Simulation summary

Sc3Co2Al4 (P-6), spins antiparallel between neighbouring (0001) planes; optB86b-vdW (remark: doubtful: it includes the strain energy of another functional's geometry); ΔE vs. the FM-initialized calculation 1.14 meV per Co atom
MgTe (P-3m1); DFT (LDA); electron effective mass m* 0.26 m_e
LuHBrI (P3m1); PET-OMat-S (machine-learned potential) (remark: doubtful: it includes the strain energy of another functional's geometry); total energy with respect to the P-3m1 configuration with 10% unlike-atom pairs 0.684 meV/atom
Al3PtCu (R3m), at 2.5 GPa; DFT-r2SCAN; DOS within ~0.2 eV of EF 0.319 states/eV per atom
TiWNi2Si4 (P2/m); DFT-PBEsol; volume per atom 13 Å³ per atom
Nb3CrAl2B2 (P3m1); DFT-PBEsol; DOS within ~0.2 eV of EF 0.455 states/eV per atom; Hill shear modulus 107.4 GPa; E_VRH 265.0 GPa; elastic modulus C11 294.8 GPa; elastic modulus C12 91.37 GPa; elastic modulus C13 116.3 GPa
ZrCu4Cd (F-43m), in the unit cell of ZrCu4Zn; DFT-r2SCAN; isotropic Poisson ratio (VRH) 0.304; polycrystalline longitudinal sound velocity 5.581 km/s; aggregate shear-wave velocity VS 2.963 km/s; θD^el 413.4 K
Cs3RbSe2 (I-42d); DFT-HSE06; mass density 3.646 g cm⁻³; average nearest-neighbor distance 3.596 Å; cell parameter a 8.363 Å; c lattice constant 16.73 Å
Zr3TaC2N2 (R-3m), under biaxial strain of -1% in the (0001) plane; PET-OMat-S (machine-learned potential); volume per atom 12 Å³ per atom
TaMnIr2 (Pmmm), under an applied pressure of 2 GPa; PBEsol+DMFT (remark: not the ground state); largest long-lived d-shell local moment in the paramagnetic state 2.003 μB; max. d-shell μ_inst 2.671 μB
C14H24Ge2 (C2/m), under an applied pressure of 1 GPa; r2SCAN+D3(BJ); volume per atom 9 Å³ per atom
LuPd4 (I4/m); PET-OMAD-S (machine-learned potential); lowest q = 0 optical phonon frequency ν_opt (minus sign if imaginary) 96.23 1/cm
MnTiF6 (Fm-3m); DFT-PBEsol; cell parameter a 7.904 Å; mass density 2.917 g cm⁻³; average nearest-neighbor distance 1.901 Å; min. Mn–1NN distance 2.075 Å; first-shell Mn bond distance (max.) 2.075 Å [observed: MnTiF6 (VF3 type, R-3c): density 3.09 g/cm³ (powder, X-ray density)]
Ag2CuPO4 (P1), +0.8% uniaxial strain along [001]; DFT-HSE06; calculated E_gap 1.7 eV
NdCuSn3 (I4mm); LDA+U (remark: not the ground state; doubtful: the cell isn't fully relaxed); calculated E_gap 0.0 eV
Ca2CuGa3Al4 (P-4m2); vdW-DF3-opt1; calculated E_gap 0.0 eV
CsScS2 (R-3m); DFT (LDA); hole conductivity effective mass (directional harmonic mean) 0.488 m_e
SnTiVN4 (Cmc21); PET-OMat-S (machine-learned potential); lowest q = 0 optical phonon frequency ν_opt (minus sign if imaginary) 74.95 1/cm
spinel Ni2GeO4, +3% axial strain in the [110] direction; vdW-DF2; volume per atom 11 Å³ per atom
Cs4Li3AgTi2Te8 (C2), under biaxial strain of -2% in the (001) plane; DFT-HSE06; calculated min. direct gap 2.216 eV
GaAl7As8 (Pmm2); DFT-HSE06; calculated E_gap 2.1 eV
CuInSeS (C2), P1 chemical order, 50% hetero-pairs; mBEEF (remark: doubtful: it includes the strain energy of another functional's geometry); E − E(Cc ordering) 68.19 meV/atom
W2Mo5Co (Pmmm); EAM (force field); bulk modulus K 268 GPa
TiPdAu6 (C2/m); MGGAC; DOS within ~0.2 eV of EF 0.553 states/eV per atom